Calculated properties

Crystal	Space group	Case	Functional	Result
rock-salt gallium nitride	Fm-3m	-1.5% isotropic strain within the (001) plane	DFT-LDA	energy relative to the unstrained cell 5.465 meV/atom; mean in-plane stress, positive in tension -6.558 GPa
SrPbTi2O6	I-42m	+3% uniaxial strain along [001]	HSE	computed smallest direct gap 3.321 eV